InGaZnO4 (amorphous, quench rate = 3 K/ps), In atom (bonded to 6 O at 2.13 to 2.40 Å), defect-free, quenched sample 1 by HSE06 on r2SCAN geometries (remark: such values missed their lab check, which had only other elements; a learned potential made the glass) → quadrupole coupling C_Q of ¹¹⁵In 161 MHz
a-In-Zn-O (cation ratio In:Zn = 1:3), In atom (bonded to 5 O at 2.10 to 2.20 Å), defect-free, quenched sample 1 by HSE06 on r2SCAN geometries (remark: such values missed their lab check, which had only other elements; a learned potential made the glass; the sign means little, as η is near 1) → quadrupole coupling C_Q of ¹¹⁵In 230 MHz
amorphous In-Ga-Zn oxide (In:Ga:Zn = 3:2:1), In atom (bonded to 4 O; to 5 O without the defect; 2.63 Å from the defect) at an O vacancy (charge 0; the missing O was bonded to 2 In, 1 Ga and 1 Zn; nearest metals Zn at 1.7 Å, Ga at 1.7 Å, In at 2.6 Å, In at 3.0 Å and In at 3.7 Å) by HSE06 on r2SCAN geometries (remark: such values missed their lab check, which had only other elements; a learned potential made the glass) → quadrupole coupling C_Q of ¹¹⁵In -409 MHz
amorphous In-Ga-Zn oxide (In:Ga:Zn = 2:1:1), In atom (bonded to 6 O; 3.44 Å from the defect) at interstitial H (charge +1; as a hydroxyl; nearest metals In at 2.4 Å, In at 2.5 Å, Ga at 2.6 Å, In at 2.8 Å and In at 3.0 Å) by HSE06 on r2SCAN geometries (remark: such values missed their lab check, which had only other elements; a learned potential made the glass) → quadrupole coupling C_Q of ¹¹⁵In 334 MHz